Computed values

When H2 adsorbed on a full inhibitor layer of hexafluoroacetylacetone (enol) (bound by Hhfac + NH2* → C5HO2F6* + NH3; 1.7 per nm²) on amorphous Si3N4 with surface densities of 4.3 NH2 and 4.3 NH per nm² (1.16 nm² cell) is calculated with transition-state theory on ωB97M-V//r2SCAN+rVV10 (remark: r2SCAN+rVV10 missed its lab check on layers' densities and losses; one patch of a glass that a learned potential made; the slab has a lower form), the lg(k_des/s⁻¹), molecular desorption, T = 150 °C is 12.3, the lg(k_des/s⁻¹), molecular desorption, T = 250 °C is 12.2, the lg(k_des/s⁻¹), molecular desorption, T = 350 °C is 12.2 and the lg(k_des/s⁻¹), molecular desorption, T = 450 °C is 12.1. When a Zn atom (bonded to 4 O; 3.41 Å from the defect) at an O vacancy (charge +2; the missing O was bonded to 2 Ga and 2 Zn; nearest metals Ga at 2.1 Å, Zn at 2.4 Å, Zn at 2.8 Å, Ga at 3.0 Å and Zn at 3.4 Å) in gallium zinc oxide (amorphous, 1 Ga per 2 Zn) is calculated with HSE06 on r2SCAN geometries (remark: such values missed their lab check; a learned potential made the glass; includes a lasting rearrangement of the glass), the zinc-67 quadrupolar coupling C_Q is 25.1 MHz. When the reaction N-H* + Hf(MeCp)2Me(OMe) → N-Hf(MeCp)2Me* + MeOH (with that N pulled off the surface, so that the unit has no bond to the surface; Hf(MeCp)2Me(OMe) = methoxo(methyl)bis(methylcyclopentadienyl)hafnium) on AlN(0001) with 0.75 ML NH2 + 0.25 ML NH3 on the surface Al atoms (1.00 nm² cell) is calculated with r2SCAN+rVV10 (remark: a product has no bond to the surface, and might desorb; the polar slab has an unscreened field), the final-state (FS) bond length of the new Hf–N bond is 2.04 Å. When an unsupported (101) nanosheet comprising 6 cationic layers of t-ZrO2 (P42/nmc) (indexed on a 3.6 × 3.6 × 5.2 Å cell, bare, doped with 1 La for Zr and 1 interstitial H per 45 Å² cell, dopants in the middle layers) is calculated with r2SCAN+rVV10 (remark: not checked against measurements), the ΔE_sol (host + hexagonal La2O3 + H2O → doped host + monoclinic ZrO2) is 0.282 eV per La and the size of the change in the vacuum-level discontinuity caused by doping is 0.33 eV. When the second transition state in the aqueous cleavage of the Si-O bond of Si(OPO(OH)2)(OSiH3)2-OSiH3 (a cluster model of SiO2) by HF2⁻ (3 further explicit waters, etchant at 1 mol/L, associative path; at this point: 2 H transfers) is calculated with ωB97M-V/SMD//B3LYP-D4, the WBI(Si–O_leaving) is 0.42, the IAO partial charge of the central Si is 1.91 e and the IAO charge on the leaving O is -0.89 e. When substitutional Ce in cubic diamond (C) (charge +2, no free-carrier scattering, 1e20 defects/cm³) is calculated with r2SCAN + T-matrix and Boltzmann transport (remark: this method missed its lab check on dopants that give free carriers), the κ_lat at 300 K with the defects modeled as pure mass disorder is 512 W m⁻¹ K⁻¹ and the LTC at 300 K with the defect modelled solely by changes in interatomic force constants is 751 W m⁻¹ K⁻¹. We ran DFT-r2SCAN on Zn at the Σ13 (320)[001] symmetric tilt grain boundary in fcc Cu (one solute atom per 0.69 nm²) (remark: only its sign was checked against measurements) and found that its change in ideal work of separation per segregant atom, Rice-Wang thermodynamic model, segregant remaining at its as-fractured site (negative if embrittling) is -0.13 eV and its change in work of separation per unit area (solute left in its as-cleaved position) is -0.03 J m-2. When AlN, layered hexagonal, buckling suppressed by constraint, cation-site dopants Be (4.17%) and Hf (4.17%) (stress-free, one quasi-random Al44Be2Hf2N48 cell) is calculated with r2SCAN+rVV10 (remark: not checked against measurements), the E − Ewz is 199.9 meV per formula unit. We ran B3LYP-D4/C-PCM on Si-Si bond oxidation in an aqueous medium with HO2⁻ as the oxidant (silicon represented by a SiH(SiH3)2-SiH3 cluster) (3 further explicit waters, etchant at 1 mol/L, multistep oxidation) (remark: this method missed its lab check) and found that its Gibbs free energy rise ΔG (25 °C, between the two barrier-defining points of ωB97M-V) is 55.9 kJ mol⁻¹. We ran harmonic transition-state theory on rev-vdW-DF2 on the reaction SiCl2I* → SiCl2* + I* on Ni-terminated δ-Ni2Si(100) (axes b < a < c) (remark: this method missed its lab check on barriers; a bond is so stretched that an adsorbate may be little more than its pieces) and found that its log10 of the forward rate constant in s⁻¹ at 200 °C is 9.9, its log10 of the forward rate constant in s⁻¹ at 300 °C is 10.4 and its log10 of the forward rate constant in s⁻¹ at 400 °C is 10.8. We ran rev-vdW-DF2 on a layer of Ti adatoms on the Si-terminated C49-TiSi2(021) surface (a < c < b setting) (1.36 nm² cell) (remark: the surface itself rearranges) and found that its surface work function at 5.2 adsorbates/nm² is 3.54 eV and its mean Bader partial charge summed over each adsorbate, at 5.2 adsorbates per square nanometer is 0.87 e. We ran DFT-r2SCAN on substitutional B adjacent to a Mn interstitial in Si-I (charge +1, C3v symmetry, local vibrational mode: the only one) and found that its harmonic vibrational frequency shift on substituting ¹⁰B for the defect's ¹¹B is 28.2 1/cm and its change in harmonic wavenumber when one silicon-28 atom 2.10 Å from the defect's boron is replaced by silicon-30 is -1.8 1/cm.